First-principles data

compound  symmetry  case  method  remark  result
rhombohedral Na₅Sn₂  No. 166  -  r²SCAN  -  net magnetization 0.00 μ_B/atom
tetragonal IrAuIn₄  No. 123  -  r²SCAN  -  net magnetization 0.00 μ_B/atom
rhombohedral NdMo₆Te₈  No. 148  -  r²SCAN+rVV10  -  E_form -0.48 eV/atom
triclinic Ag₂HgSiSe₂S₂  No. 1  -  r²SCANh  -  E_form -0.41 eV/atom
sulvanite-type copper vanadium telluride  No. 215  (311) slab  r²SCAN  may be polar  surface energy γ 0.53 J m-2
TmMn6Ga2Sn4  P6/mmm  -  r²SCAN  4f levels left out  calculated electronic band gap 0.00 eV
hexagonal GdCo₃Ga₂  No. 191  -  r²SCAN+DMFT at 600 K with a fixed double counting  -  relative change in resistivity for a tenfold reduction in the assumed scattering rate 64 %
tetragonal Ag₂BeSiS₄  No. 82  -  Slack's formula on r²SCAN's elastic constants  -  Slack-model lattice thermal conductivity κ_L at 300 K 1.7 W/m-K
rhombohedral SrSn₂P₂  No. 166  -  HSE  -  calculated electronic band gap 0.10 eV
trigonal CsSn₆Te₈  No. 147  -  r²SCAN+rVV10  -  volume 35.1 Å³ per atom
monoclinic BiCu₃Se₄  No. 8  -  HSE  -  density ρ 6.73 g/cm3; energy relative to the most stable decomposition products 28 meV/atom
monoclinic Ca₂FeIrO₆  No. 14  (011) slab  r²SCAN  -  surface energy γ 1.40 J m-2